Simulation summary

formula & space group & theory & E_f [eV/atom] \\
\hline
Fe₅Mn & P6/mmm & PET-OMat-S (machine-learned potential) & 0.16 \\
Pb₅SSe₃Te & Cm & PBEsol & -0.50 \\
La2SeS3 & Imm2 & PBEsol & -1.84 \\
Ge₂PtZr₂ & P4/mbm & PBEsol & -0.91 \\